Computed values

## bare TiN(100), reaction [C6H6N]* + TiI4 → I* + [C6H6N]TiI3* at a full inhibitor layer of aniline (bound by aniline → C6H6N* + ½ H2; 4.5 per nm²), less one molecule per cell,, 1.78 nm² cell, gas at 10 Pa
transition-state theory on rev-vdW-DF2//r²SCAN+rVV10 results
remark: not checked against measurements; its electronic state is in doubt; with estimated vibrations
log10 of the rate constant from the adsorbed state in s⁻¹ at 400 °C: 5.2

## amorphous Al2O3 surface with 7.2 F atoms per nm², reaction Mo(PhEt)2 → Mo(PhEt)* + PhEt (Mo(PhEt)2 = bis(ethylbenzene)molybdenum), supercell area 2.22 nm², p_gas = 10 Pa
transition-state theory on HSE06-D3(BJ)//r²SCAN+rVV10 results
remark: r2SCAN+rVV10 missed its lab check on sticking probabilities; a higher saddle may lie on the way; a lower path may exist; a structure isn't fully relaxed; its electronic state is in doubt; one patch of a glass that a learned potential made; the saddle covers only part of the step; the slab has a lower form
decadic logarithm of the reaction probability per incident molecule at 250 °C: -17.0

## Ru(0001) (clean surface), reaction AlH3(NMe3) → AlH2(NMe3)* + H* (AlH3(NMe3) = trihydrido(trimethylamine)aluminium) at a full inhibitor layer of (dimethylamino)trimethylsilane (bound by SiMe3(NMe2) → SiC5H14N* + ½ H2; 1.9 per nm²), less one molecule per cell,, 1.57 nm² periodic slab model
rev-vdW-DF2//r²SCAN+rVV10 results
remark: not checked against measurements
reaction energy from the separated reactants to the adsorbed products: -3.62 eV

## bare NiSi(010) slab cut from the Pnma cell with b as its shortest edge, MoO2Cl2 adsorbed on a full inhibitor layer of aniline (bound by aniline → C6H6N* + H*; 2.7 per nm²), less one molecule per cell,, 1.13 nm² periodic slab model
optB88-vdW//r²SCAN+rVV10 results
remark: not checked against measurements; the slab has a lower form
E_ads of the molecule (negative = bound): -2.53 eV

## bare TaN(100), cubic phase, distorted, full inhibitor layer of (dimethylamino)trimethylsilane (bound by SiMe3(NMe2) → SiC5H14N* + ½ H2), 1.9 molecules per nm² in a 1.54 nm² surface cell
r²SCAN+rVV10 results
remark: its electronic state is in doubt
largest pinhole diameter after desorption of the least strongly bound molecule: 5.1 Å
van der Waals footprint of the molecules as a fraction of the surface area: 0.79
diameter of the largest pinhole in the layer: 4.8 Å
average height of each molecule's highest atom above the surface: 5.0 Å

## (2×1) oxygen-covered W(110) surface (½ ML in threefold sites), reaction C4H9S* → C4H8 + S* + H* at a full inhibitor layer of butanethiol (bound by BuSH → C4H9S* + ½ H2; 5.3 per nm²), 1.70 nm² periodic slab model
transition-state theory on rev-vdW-DF2//r²SCAN+rVV10 results
remark: r2SCAN+rVV10 missed its lab check on layers' densities and losses; a higher saddle may lie on the way; the loss may only thin the layer; with estimated vibrations
log10(net TOF / s⁻¹) at 150 °C, without competing reactions: -5.9
log10(net TOF / s⁻¹) at 250 °C, without competing reactions: -2.1
log10(net TOF / s⁻¹) at 350 °C, without competing reactions: 0.4
log10(net TOF / s⁻¹) at 450 °C, without competing reactions: 2.2

## methylated a-SiO2 (SiOCH model) with 2.8 Si-CH3 and 1.4 OH per nm², reaction O-H* + CoCp(CO)2 → O-Co(CO)2* + CpH (CoCp(CO)2 = dicarbonyl(cyclopentadienyl)cobalt) at a full inhibitor layer of acetic acid (bound by AcOH + OH* → C2H3O2* + H2O; 0.7 per nm²), supercell area 1.45 nm², p_gas = 10 Pa
transition-state theory on optB88-vdW//r²SCAN+rVV10 results
remark: not checked against measurements; one patch of a glass that a learned potential made; the slab may have a lower form; with estimated vibrations
log10 of the rate constant from the adsorbed state in s⁻¹ at 250 °C: -10.6

## model Ru native oxide: disordered RuO2 overlayer on Ru(0001), 3.8 OH per nm², reaction O-H* + Ru(tmm)(CO)3 → O-Ru(CO)3(tmm·H)* (Ru(tmm)(CO)3 = tricarbonyl(trimethylenemethane)ruthenium) at a full inhibitor layer of pyridine (bound by pyridine → pyridine*; 1.9 per nm²), supercell area 1.57 nm², p_gas = 10 Pa
transition-state theory on r²SCAN+rVV10 results
remark: not checked against measurements; one patch of a glass that a learned potential made; the reference layer relaxed to a lower form; with estimated vibrations
log10 A (s⁻¹), reaction from the adsorbed state, 250 °C: 12.4
log10 of the rate constant from the adsorbed state in s⁻¹ at 250 °C: -1.6

## (110) face of silicon in which every outermost atom carries one hydrogen atom, reaction Si-H* + RuCp2 → Si-Ru(C5H5)* + CpH (RuCp2 = bis(cyclopentadienyl)ruthenium), 1.25 nm² periodic slab model
rev-vdW-DF2//r²SCAN+rVV10 results
remark: r2SCAN+rVV10 missed its lab check on barriers
activation energy Ea referenced to the adsorbed state: 2.28 eV
transition-state energy relative to the separated reactants: 1.87 eV

## a-HfO2 at 6.7 OH nm⁻² with surface-bound O-Ru(C6H6)(chd·H)* from the Ru(C6H6)(chd) + O-H* step that moves H onto chd, H2 adsorbed, 1.19 nm² periodic slab model
r²SCAN+rVV10 results
remark: one patch of a glass that a learned potential made
interatomic distance of the closest molecule–surface hydrogen–hydrogen pair: 2.34 Å
net Bader charge of the adsorbed molecule: 0.00 e

## AlN(0001), with NH2 on three in four of the top Al atoms and NH3 on the rest, carrying the product of N-H* + Ru(EtCp)(NC4H4) → N-Ru(EtCp)* + pyrrole, H2 adsorbed, 1.00 nm² periodic slab model
optB88-vdW//r²SCAN+rVV10 results
remark: not checked against measurements; the polar slab has an unscreened field; the precursor's own reaction is doubtful
E_ads of the molecule (negative = bound): -0.11 eV

## a-Si3N4 with 4.3 NH2/nm² and 4.3 NH/nm², bis(cyclopentadienyl)dihydridomolybdenum adsorbed on a full inhibitor layer of acetic acid (bound by AcOH + NH2* → C2H3O2* + NH3; 4.3 per nm²), supercell area 1.16 nm², p_gas = 10 Pa
transition-state theory on optB88-vdW//r²SCAN+rVV10 results
remark: not checked against measurements; one patch of a glass that a learned potential made; the slab has a lower form; with estimated vibrations
log10(equilibrium coverage) of the molecularly adsorbed species at 250 °C, as a fraction of sites and with reactions neglected: -4.0

## Cu(111) (clean surface), reaction HfCp(NMe2)3 → Hf(C5H5)(NMe2)2* + NMe2* (HfCp(NMe2)3 = (cyclopentadienyl)tris(dimethylamido)hafnium) at a full inhibitor layer of butanoic acid (bound by nPrCOOH → C4H7O2* + ½ H2; 6.1 per nm²), less one molecule per cell,, 1.48 nm² periodic slab model
rev-vdW-DF2//r²SCAN+rVV10 results
remark: not checked against measurements; a higher saddle may lie on the way; a surface atom is drawn up, over an unknown barrier; an unconfirmed saddle
transition-state energy relative to the separated reactants: 2.64 eV
activation energy Ea referenced to the adsorbed state: 3.16 eV
TS energy on the inhibited surface relative to that on the uninhibited surface, each at its best site: 2.83 eV

## hydroxylated monoclinic ZrO2(-111) with 4.5 bridging OH nm⁻², reaction Zr(NMe2)4 → Zr(NMe2)3* + NMe2* (Zr(NMe2)4 = tetrakis(dimethylamido)zirconium) at a full inhibitor layer of aniline (bound by aniline + OH* → C6H6N* + H2O; 2.3 per nm²), less one molecule per cell,, 1.33 nm² periodic slab model
optB88-vdW//r²SCAN+rVV10 results
remark: not checked against measurements
transition-state energy relative to the separated reactants: -1.66 eV
activation energy Ea referenced to the adsorbed state: 0.41 eV
TS energy on the inhibited surface relative to that on the uninhibited surface, each at its best site: -0.23 eV

## bare Ta(110), inhibitor layer of butanethiol (bound by BuSH → C4H9S* + ½ H2), 1.23 nm² cell
r²SCAN+rVV10 results
remark: this method missed its lab check on layers' densities and losses
saturation coverage θ_sat (filled until no sites remain or further molecules gain over 2.0 eV less than the first): 5.7 molecules per nm²

## bare Mo(110) surface relative to amorphous HfO2 with 6.7 OH nm⁻², initial uptake of tricarbonyl(cycloheptatriene)molybdenum with no inhibitor, precursor partial pressure 10 Pa
transition-state theory on optB88-vdW//r²SCAN+rVV10 (no better than guessing on published processes) results
remark: r2SCAN+rVV10 missed its lab check on sticking probabilities; first steps on ideal surfaces, not a film's selectivity; one patch of a glass that a learned potential made; this approach missed its lab check on selectivity; uptake on HfO2 may be too low; uptake on Mo(110) may be too high
log10 of the uptake rate ratio of Mo(110) to HfO2 at 150 °C: 12.1
log10 of the uptake rate ratio of Mo(110) to HfO2 at 250 °C: 11.6
log10 of the uptake rate ratio of Mo(110) to HfO2 at 350 °C: 10.7

## bare Mo(110), reaction Mo(CO)6 → Mo(CO)5* + CO* at a full inhibitor layer of acetic acid (bound by AcOH → C2H3O* + O* + ½ H2; 3.9 per nm²), less one molecule per cell,, 1.54 nm² cell, gas at 10 Pa
transition-state theory on optB88-vdW//r²SCAN+rVV10 results
remark: not checked against measurements; from a constrained structure, not a true saddle; no saddle was found; the product can fall back, so it assumes a further step that takes 1 s; with estimated vibrations
log10(net TOF / s⁻¹) at 150 °C, without competing reactions: 3.2
log10(net TOF / s⁻¹) at 250 °C, without competing reactions: -0.3
log10(net TOF / s⁻¹) at 350 °C, without competing reactions: -2.7

## amorphous WO3 with 4.1 OH per nm² (a model of tungsten's native oxide), tricarbonyl(trimethylenemethane)ruthenium adsorbed on a full inhibitor layer of 3-hexyne (bound by hexyne + H* → C6H11*; 2.7 per nm²), less one molecule per cell,, 1.46 nm² cell
transition-state theory on rev-vdW-DF2//r²SCAN+rVV10 results
remark: not checked against measurements; one patch of a glass that a learned potential made; with estimated vibrations
activation energy of non-dissociative desorption at 250 °C (Arrhenius): 0.48 eV
log10 of the molecular desorption rate constant in s⁻¹ at 150 °C: 11.8
log10 of the molecular desorption rate constant in s⁻¹ at 250 °C: 13.0